{"formula": "oxygen atom at a regular site near the amorphous HfO2/amorphous InGaZn4O7 interface", "case": "3.7 Å into the amorphous HfO2 from interface 1, total charge +1, reaction: O-H → H on another O, sought towards the channel's middle", "xc": "HSE06 + transition-state theory with a kT/h prefactor", "remark": "one path at one site in one model; may include a change elsewhere in the stack; not checked against measurements", "log10 of the zero-point-energy-corrected forward reaction frequency in Hz (s⁻¹) at 125 °C": 6.3, "log10 of the zero-point-energy-corrected forward reaction frequency in Hz (s⁻¹) at 400 °C": 9.2}